Computed values

Compound & Space group & Case & Functional & Result \\
\hline
C1 N3 Nb4 & Pmm2 & - & PET-OMat-S (machine-learned potential) & V/N 11.3 Å^3/atom \\
Cl1 Cu1 I1 Na1 & R3m & at 2 GPa & DFT-PBE & total (electronic + ionic) dielectric constant 8.2 \\
Bi1 I6 Sb1 & - & 2D form & revPBE & m$_e$* 0.67 m_e \\
Al1 Ga1 O6 Sc2 & P-6m2 & - & SevenNet-l3i5 (machine-learned potential) & Voigt–Reuss–Hill shear modulus 85.61 GPa; modulus of elasticity (Hill average) 222.7 GPa; elastic stiffness c11 287.5 GPa; elastic stiffness c12 143.6 GPa; elastic stiffness c13 136.7 GPa; elastic stiffness c33 267.2 GPa \\
N5 Nb4 Ta1 & P-6m2 & -1% uniaxial strain along [0001] & PET-OMAD-S (machine-learned potential) & elastic strain energy 1.869 meV atom⁻¹; axial stress under uniaxial loading (tensile positive) -5.907 GPa \\
Co1 Cu1 Sn2 & P-3m1 & -0.5% biaxial strain in the (11-20) plane & DFT (r2SCAN) & lattice constant a 3.988 angstrom; cell parameter along the c axis 5.061 angstrom; density 8.526 g/cm³; mean nearest-neighbour distance 2.554 angstrom; distance from cobalt to the closest atom in its first coordination shell 2.531 angstrom; longest Co–X distance (X = first-shell neighbor) 2.581 angstrom \\
B11 TiAg & P4/nmm & +0.75% uniaxial strain along [100] & EAM (force field) & lowest zone-center optical phonon frequency (negative if imaginary) 85.14 cm^-1 \\
Li2 Nb1 O6 Ta1 & R3 & at 7.5 GPa & rev-vdW-DF2 & calculated energy band gap 4.06 eV \\
SnZn3O4 & Cm & - & DFT-PBEsol & calculated energy band gap 0.72 eV \\
Co1 Ge1 Pt3 Si3 & Pm & - & DFT-PBE & heat of formation -0.59 eV per atom \\
ScGaN2 & P4/mmm & - & WC & heat of formation -1.03 eV per atom \\
As2 Ba1 Hg2 & I4/mmm & - & PET-OMAD-S (machine-learned potential) & heat of formation -0.44 eV per atom \\